Computed values

SiOₓ glass (x = 1.5, simulated as Si$_{44}$O$_{66}$), reaction Si-Si + H2O → Si-OH + H-Si of one molecule with one Si-Si bond, lowest identified by screening such bonds by PBE0-D3(BJ) on r²SCAN+rVV10 geometries (remark: barely checked against measurements; the glass is a bond-switching model; probably about 0.2 eV too low, to judge by coupled cluster on molecules) → E(TS) − E(free molecule) − E(empty glass) 1.21 eV
the gas-phase reaction Cu(OH) → Cu + OH by a collision-limit estimate on ωB97M-V//PBE0-D3(BJ) (remark: not checked against measurements) → log10 of the upper limit to the high-pressure-limit rate constant (s⁻¹) at 200 °C -19.0, log10 of the upper limit to the high-pressure-limit rate constant (s⁻¹) at 300 °C -12.9, log10 of the upper limit to the high-pressure-limit rate constant (s⁻¹) at 400 °C -8.7